Relaxed structures from a DFT study of Ti on In's site at the In core of the 90° Shockley partial in InP (F-43m)

They can include metastable forms and reference structures, such as a clean host or a free molecule. Learned potentials proposed many of the starting structures, and made any amorphous part.

The defect in the dipole's cell (In287P288Ti, charge -1), relaxed in r2SCAN:
576
Lattice="20.4103 -20.5032 0.021 22.9027 20.5032 -0.0398 0 0 16.707" pbc="T T T"
P 21.226 -17.519 0.025
In 23.62 -16.656 0.024
P 16.281 -14.092 0.02
P 23.514 -14.096 0.01
In 18.701 -13.24 0.016
P 11.416 -10.668 0.029
P 18.675 -10.677 0.009
In 21.09 -9.824 0.004
P 21.136 -7.263 0
In 8.958 -6.377 0.022
In 30.708 -6.431 0.01
P 30.788 -3.866 -0.009
P 37.695 -3.924 -0.001
P 8.875 -3.829 0.021
In 3.978 -2.974 0.022
In 1.149 0.432 0.04
P 36.884 2.935 0.009
In 39.297 3.85 -0.01
In 17.363 3.894 -0.01
P 17.435 6.438 -0.004
P 24.597 6.422 -0.011
P 31.883 6.357 0.034
In 34.308 7.25 0.001
In 19.827 7.283 -0.01
In 27.019 7.267 -0.004
P 19.839 9.835 -0.001
P 27.053 9.829 -0.005
In 15.041 10.629 0.021
In 22.237 10.693 -0.008
In 29.473 10.685 0.008
P 22.189 13.249 -0.007
P 29.444 13.248 -0.009
In 17.393 14.034 -0.007
In 24.594 14.105 -0.012
P 24.47 16.66 -0.018
In 19.643 17.496 -0.019
P 3.566 -0.437 0.092
Ti 8.246 0.427 0.058
In 31.875 3.774 0.093
P 15.007 13.176 0.072
In 14.501 0.585 0.174
In 33.195 -3.084 0.257
P 33.94 -0.615 0.871
In 11.984 0.579 1.438
P 35.996 -0.623 1.766
P 12.758 -3.728 1.936
In 12.675 -6.306 2.035
P 30.029 -0.497 1.968
P 22.937 -0.427 2.048
In 25.38 0.446 1.976
P 11.408 3.03 2.01
In 6.757 3.893 2.035
In 13.771 3.933 2.043
In 9.067 7.279 2.026
P 17.628 -17.509 2.111
In 20.037 -16.65 2.112
P 19.913 -14.095 2.102
P 27.086 -14.063 2.067
In 15.028 -13.272 2.109
In 22.319 -13.242 2.097
P 15.035 -10.691 2.1
P 22.285 -10.684 2.09
P 29.449 -10.683 2.072
In 31.86 -9.902 2.08
In 10.216 -9.767 2.124
In 17.462 -9.828 2.099
In 24.685 -9.822 2.087
P 31.846 -7.366 2.081
P 17.516 -7.26 2.1
P 24.72 -7.267 2.081
P 10.234 -7.182 2.112
In 19.942 -6.406 2.09
In 27.121 -6.422 2.076
P 27.224 -3.864 2.06
P 5.251 -3.793 2.119
P 20.095 -3.845 2.091
In 36.516 -3.135 2.104
In 22.519 -2.968 2.07
In 29.622 -3.039 2.071
In 7.675 -2.874 2.122
In 15.277 -2.931 2.057
P 15.87 -0.436 2.1
In 4.83 0.432 2.144
In 18.25 0.427 2.096
In 40.853 0.444 2.073
P 4.394 2.976 2.084
P 18.499 2.983 2.077
P 25.705 2.993 2.052
In 35.545 3.711 2.088
In 28.164 3.821 2.059
In 20.893 3.857 2.076
P 35.506 6.313 2.077
P 21.002 6.415 2.081
P 28.242 6.39 2.076
P 13.836 6.467 2.075
In 30.677 7.239 2.126
In 16.24 7.261 2.085
In 23.404 7.283 2.081
P 16.243 9.806 2.105
P 23.44 9.843 2.084
P 30.706 9.821 2.096
In 18.633 10.667 2.09
In 25.852 10.705 2.084
P 18.583 13.219 2.095
P 25.824 13.268 2.08
In 20.971 14.088 2.082
In 28.242 14.144 2.083
P 20.84 16.643 2.074
In 23.228 17.512 2.064
P 22.853 20.058 2.067
In 34.228 -6.542 2.208
P 7.31 -0.313 2.193
P 33.029 2.881 2.233
P 34.167 -4.007 2.38
In 32.34 0.405 2.599
P 12.294 -0.418 3.84
In 28.824 0.422 4.013
In 37.075 0.414 4.044
P 30.635 -4.077 4.142
In 26.085 -2.987 4.145
In 11.641 -2.885 4.09
P 26.435 -0.44 4.114
P 39.564 -0.439 4.086
P 14.915 2.973 4.116
In 39.284 3.831 4.149
In 10.258 3.931 4.116
In 24.503 3.855 4.146
P 10.256 6.473 4.117
In 19.631 17.525 4.15
P 21.231 -17.521 4.198
In 23.629 -16.663 4.194
P 16.274 -14.11 4.191
P 23.506 -14.108 4.185
In 18.694 -13.252 4.188
In 25.901 -13.257 4.174
P 11.421 -10.684 4.203
P 18.675 -10.69 4.182
P 25.853 -10.704 4.172
In 28.25 -9.876 4.165
In 13.834 -9.774 4.18
In 21.088 -9.834 4.178
P 21.137 -7.275 4.172
P 28.245 -7.335 4.165
P 13.862 -7.189 4.157
In 30.66 -6.598 4.175
In 16.311 -6.367 4.183
In 23.542 -6.405 4.166
In 9.03 -6.228 4.196
P 37.691 -3.895 4.216
P 16.43 -3.802 4.187
P 23.68 -3.848 4.156
P 9.065 -3.618 4.198
In 3.947 -2.983 4.194
In 18.896 -2.966 4.173
P 3.555 -0.44 4.181
P 19.343 -0.432 4.221
In 1.143 0.43 4.172
In 14.69 0.402 4.184
In 21.777 0.437 4.164
P 29.354 2.943 4.169
P 22.082 2.988 4.157
P 36.847 2.964 4.162
P 7.869 3.101 4.152
In 17.304 3.833 4.157
P 17.405 6.391 4.174
P 24.615 6.419 4.16
P 31.876 6.353 4.236
In 34.311 7.229 4.174
In 12.652 7.284 4.163
In 19.799 7.256 4.169
In 27.037 7.278 4.162
P 12.641 9.822 4.166
P 19.825 9.812 4.176
P 27.082 9.849 4.166
In 15.05 10.614 4.202
In 22.222 10.681 4.171
In 29.504 10.733 4.176
P 22.176 13.238 4.17
P 29.513 13.316 4.165
In 17.389 14.055 4.19
In 24.579 14.097 4.164
P 24.446 16.652 4.155
In 31.851 3.772 4.317
P 15.025 13.15 4.252
In 8.349 0.58 4.393
In 32.925 -3.13 4.455
P 32.232 -0.64 5.047
In 10.835 0.587 5.655
P 30.166 -0.649 5.913
P 27.177 -3.902 6.244
P 20.102 -3.85 6.249
In 29.573 -3.142 6.216
In 22.525 -2.977 6.249
P 36.097 -0.483 6.188
P 22.942 -0.438 6.249
In 40.808 0.427 6.184
In 25.351 0.457 6.233
P 11.431 3.034 6.178
P 18.479 2.978 6.249
P 25.688 3.002 6.244
In 20.885 3.841 6.242
In 28.133 3.849 6.235
In 13.819 3.859 6.221
P 13.835 6.415 6.235
In 9.066 7.271 6.218
In 23.403 7.267 6.247
P 25.805 13.241 6.249
In 28.219 14.104 6.247
P 20.832 16.657 6.242
In 23.222 17.524 6.24
P 22.85 20.073 6.213
P 17.599 -17.521 6.28
In 20.016 -16.667 6.282
P 19.9 -14.108 6.279
P 27.081 -14.069 6.278
In 22.308 -13.255 6.274
In 15.069 -13.232 6.282
P 15.052 -10.663 6.264
P 22.274 -10.696 6.269
P 29.448 -10.687 6.256
In 31.853 -9.882 6.28
In 10.218 -9.768 6.287
In 17.477 -9.819 6.269
In 24.673 -9.835 6.257
P 17.528 -7.258 6.257
P 24.701 -7.281 6.257
P 31.841 -7.346 6.287
P 10.23 -7.178 6.281
In 27.104 -6.456 6.256
In 19.951 -6.406 6.259
In 12.671 -6.302 6.267
P 5.206 -3.847 6.272
P 12.741 -3.717 6.27
In 36.484 -3.025 6.289
In 7.615 -2.921 6.271
In 15.245 -2.913 6.297
P 6.989 -0.436 6.331
In 4.623 0.423 6.312
In 18.108 0.432 6.299
P 4.38 2.981 6.271
In 35.633 3.827 6.293
In 6.752 3.884 6.268
P 20.997 6.402 6.253
P 28.234 6.411 6.258
P 35.555 6.394 6.264
In 16.229 7.25 6.265
In 30.667 7.262 6.305
P 16.241 9.798 6.291
P 23.434 9.826 6.255
P 30.702 9.838 6.272
In 18.631 10.662 6.265
In 25.846 10.681 6.253
P 18.586 13.213 6.272
In 20.967 14.1 6.255
In 34.232 -6.526 6.353
P 15.645 -0.375 6.405
P 33.206 2.942 6.404
P 34.173 -3.993 6.459
In 33.749 0.442 6.792
P 10.576 -0.439 8.032
P 26.636 -0.435 8.243
In 29.135 0.424 8.164
In 25.89 -13.209 8.35
P 25.865 -10.661 8.349
In 28.27 -9.834 8.341
P 28.286 -7.284 8.346
P 13.894 -7.234 8.33
In 16.333 -6.398 8.35
In 23.544 -6.402 8.348
P 30.735 -3.907 8.341
P 16.483 -3.843 8.341
P 23.69 -3.84 8.34
In 18.927 -2.986 8.345
In 26.099 -2.963 8.33
In 11.271 -2.906 8.263
P 19.357 -0.451 8.334
P 39.734 -0.446 8.318
In 21.761 0.441 8.32
In 37.311 0.37 8.28
P 7.933 2.981 8.334
P 22.069 2.99 8.335
P 29.396 2.969 8.298
P 15 3.106 8.332
In 39.285 3.838 8.345
In 10.293 3.892 8.277
In 17.374 3.903 8.343
In 24.488 3.863 8.332
P 10.255 6.439 8.3
P 24.599 6.419 8.342
In 12.656 7.25 8.322
In 19.831 7.288 8.343
In 27.022 7.262 8.35
P 12.649 9.791 8.333
P 27.054 9.824 8.348
In 22.236 10.696 8.343
P 29.442 13.245 8.344
P 22.184 13.252 8.341
In 24.588 14.105 8.337
P 24.459 16.66 8.325
In 19.626 17.504 8.337
P 21.216 -17.524 8.373
In 23.61 -16.661 8.374
P 16.28 -14.1 8.374
P 23.507 -14.102 8.363
In 18.697 -13.245 8.371
P 11.416 -10.672 8.382
P 18.674 -10.682 8.362
In 13.842 -9.805 8.359
In 21.088 -9.827 8.358
P 21.135 -7.265 8.354
In 30.685 -6.457 8.365
In 8.952 -6.368 8.375
P 37.674 -3.9 8.37
P 8.854 -3.813 8.374
In 3.967 -2.981 8.369
P 3.538 -0.444 8.434
In 1.114 0.424 8.371
In 8.189 0.407 8.398
P 36.876 2.928 8.361
P 17.441 6.446 8.352
P 31.884 6.356 8.39
In 34.311 7.242 8.358
P 19.84 9.838 8.353
In 15.041 10.637 8.378
In 29.474 10.682 8.364
P 15.001 13.182 8.431
In 17.38 14.058 8.355
In 14.54 0.594 8.544
In 31.879 3.772 8.453
In 33.115 -3.063 8.583
P 33.82 -0.65 9.118
In 12.053 0.595 9.818
P 12.754 -3.723 10.282
P 35.983 -0.537 10.253
In 25.388 0.442 10.332
P 27.084 -14.062 10.423
P 22.284 -10.688 10.444
P 29.451 -10.682 10.426
In 31.862 -9.895 10.435
In 24.683 -9.826 10.442
P 31.85 -7.36 10.435
P 24.715 -7.271 10.436
In 19.942 -6.406 10.443
In 27.115 -6.427 10.431
In 12.673 -6.301 10.386
P 27.213 -3.87 10.421
P 20.097 -3.844 10.444
In 22.522 -2.968 10.425
In 29.61 -3.044 10.428
In 15.279 -2.93 10.408
P 30.001 -0.502 10.352
P 22.941 -0.427 10.402
In 40.869 0.435 10.426
P 4.392 2.976 10.434
P 11.423 3.037 10.369
P 18.504 2.983 10.431
P 25.708 2.99 10.407
In 28.169 3.816 10.414
In 6.755 3.895 10.397
In 13.784 3.942 10.398
In 20.897 3.857 10.429
P 35.509 6.302 10.434
P 21.004 6.414 10.433
P 28.245 6.387 10.431
P 13.841 6.475 10.43
In 9.066 7.28 10.382
In 16.245 7.269 10.44
In 23.405 7.281 10.433
P 23.437 9.84 10.434
In 18.634 10.674 10.442
In 25.848 10.699 10.435
P 18.583 13.225 10.444
P 25.814 13.26 10.43
In 20.971 14.092 10.432
In 28.23 14.127 10.436
P 20.842 16.644 10.419
In 23.229 17.512 10.415
P 22.874 20.059 10.425
P 17.624 -17.515 10.464
In 20.03 -16.657 10.465
P 19.913 -14.1 10.456
In 15.028 -13.277 10.463
In 22.318 -13.246 10.452
P 15.037 -10.694 10.452
In 10.216 -9.765 10.475
In 17.462 -9.829 10.452
P 17.517 -7.26 10.451
P 10.231 -7.177 10.463
P 5.227 -3.817 10.47
In 36.51 -3.03 10.469
In 7.65 -2.916 10.502
P 15.904 -0.443 10.461
In 4.787 0.43 10.495
In 18.275 0.426 10.452
In 35.561 3.692 10.459
In 30.681 7.233 10.484
P 16.245 9.813 10.461
P 30.707 9.818 10.452
In 34.225 -6.502 10.561
P 7.237 -0.379 10.615
P 33.039 2.864 10.587
P 34.167 -3.971 10.702
In 32.342 0.378 10.911
P 12.32 -0.422 12.208
In 11.646 -2.886 12.441
In 28.816 0.427 12.389
In 37.213 0.413 12.35
In 23.631 -16.664 12.549
P 16.284 -14.102 12.546
P 23.509 -14.109 12.54
In 25.903 -13.254 12.53
In 18.7 -13.246 12.542
P 18.678 -10.685 12.535
P 25.856 -10.701 12.527
In 28.252 -9.872 12.517
In 13.835 -9.775 12.529
In 21.091 -9.83 12.532
P 21.138 -7.272 12.527
P 28.25 -7.331 12.519
P 13.863 -7.19 12.504
In 30.663 -6.59 12.526
In 16.311 -6.369 12.535
In 23.543 -6.403 12.522
P 30.646 -4.069 12.498
P 37.709 -3.885 12.547
P 16.434 -3.805 12.537
P 23.681 -3.847 12.515
In 18.898 -2.966 12.525
In 26.087 -2.987 12.508
P 26.429 -0.44 12.48
P 39.685 -0.438 12.495
In 1.167 0.431 12.537
In 14.715 0.398 12.538
In 21.784 0.438 12.52
P 29.357 2.945 12.529
P 14.919 2.971 12.471
P 22.083 2.989 12.512
P 36.872 2.966 12.536
P 7.869 3.107 12.512
In 17.307 3.833 12.51
In 39.293 3.839 12.509
In 10.262 3.935 12.468
In 24.504 3.856 12.499
P 17.407 6.392 12.527
P 24.615 6.42 12.513
P 10.257 6.478 12.472
In 34.312 7.227 12.522
In 12.653 7.29 12.517
In 19.802 7.256 12.52
In 27.036 7.28 12.514
P 12.644 9.828 12.521
P 19.827 9.811 12.525
P 27.081 9.85 12.518
In 22.223 10.682 12.523
In 29.504 10.733 12.531
P 22.178 13.238 12.52
P 29.512 13.316 12.518
In 17.393 14.069 12.536
In 24.58 14.098 12.517
P 24.45 16.653 12.508
In 19.657 17.527 12.509
P 21.233 -17.522 12.553
P 11.421 -10.686 12.553
In 9.032 -6.232 12.555
P 9.069 -3.623 12.563
In 3.952 -2.986 12.553
P 3.584 -0.439 12.567
P 19.354 -0.433 12.582
P 31.882 6.339 12.593
In 15.05 10.628 12.554
P 15.027 13.166 12.6
In 8.352 0.586 12.742
In 31.863 3.751 12.669
In 32.941 -3.119 12.789
P 32.264 -0.63 13.427
In 10.838 0.587 14.003
P 30.19 -0.633 14.277
P 36.177 -0.481 14.498
P 11.425 3.034 14.535
P 17.615 -17.515 14.642
In 20.027 -16.658 14.64
P 19.908 -14.1 14.634
P 27.086 -14.065 14.634
In 15.072 -13.227 14.631
In 22.315 -13.249 14.628
P 15.053 -10.658 14.616
P 22.28 -10.689 14.623
P 29.453 -10.678 14.609
In 31.858 -9.872 14.634
In 10.219 -9.772 14.638
In 17.478 -9.816 14.622
In 24.678 -9.828 14.612
P 17.528 -7.256 14.611
P 24.709 -7.274 14.612
P 31.85 -7.333 14.64
P 10.234 -7.186 14.635
In 19.951 -6.405 14.613
In 27.113 -6.447 14.61
In 12.675 -6.311 14.617
P 27.198 -3.894 14.603
P 5.221 -3.832 14.631
P 20.101 -3.849 14.604
P 12.753 -3.728 14.613
In 29.596 -3.124 14.572
In 22.523 -2.976 14.605
In 36.52 -3.028 14.623
In 7.634 -2.903 14.645
In 15.252 -2.919 14.647
P 22.936 -0.437 14.61
In 40.894 0.438 14.561
In 25.341 0.462 14.591
P 4.384 2.981 14.627
P 18.477 2.977 14.604
P 25.686 3.005 14.599
In 20.884 3.843 14.596
In 35.653 3.842 14.64
In 6.755 3.888 14.635
In 13.812 3.858 14.572
In 28.13 3.857 14.587
P 13.834 6.413 14.586
P 20.997 6.404 14.606
P 28.232 6.417 14.612
P 35.557 6.406 14.619
In 16.228 7.25 14.616
In 9.069 7.28 14.572
In 23.402 7.27 14.6
P 16.241 9.798 14.64
P 23.435 9.83 14.608
P 30.702 9.837 14.625
In 18.633 10.657 14.614
In 25.847 10.687 14.606
P 18.593 13.207 14.614
P 25.811 13.248 14.603
In 20.976 14.093 14.61
In 28.226 14.115 14.601
P 20.851 16.647 14.6
In 23.238 17.52 14.601
P 22.911 20.072 14.593
In 34.242 -6.513 14.704
In 4.682 0.429 14.692
In 18.111 0.432 14.656
In 30.668 7.261 14.654
P 34.198 -3.971 14.803
P 7.082 -0.396 14.786
P 15.649 -0.38 14.764
P 33.23 2.931 14.771
In 33.875 0.448 15.125
P 10.472 -0.489 16.359
In 29.122 0.434 16.508
In 11.3 -2.918 16.61
P 26.63 -0.43 16.597
In 37.369 0.397 16.552
In 10.263 3.88 16.629
In 25.896 -13.199 16.704
P 25.875 -10.65 16.703
In 13.843 -9.805 16.712
In 28.28 -9.819 16.695
P 28.306 -7.265 16.7
P 13.895 -7.235 16.685
In 16.333 -6.398 16.704
In 23.546 -6.399 16.701
P 16.482 -3.844 16.697
P 23.693 -3.838 16.693
In 18.925 -2.987 16.699
In 26.101 -2.959 16.681
P 19.35 -0.452 16.695
P 39.764 -0.451 16.666
In 21.753 0.443 16.678
P 7.918 2.907 16.689
P 22.066 2.992 16.69
P 29.392 2.976 16.65
P 14.984 3.095 16.685
In 24.485 3.867 16.685
P 10.249 6.432 16.651
In 12.651 7.243 16.673
P 12.648 9.785 16.685
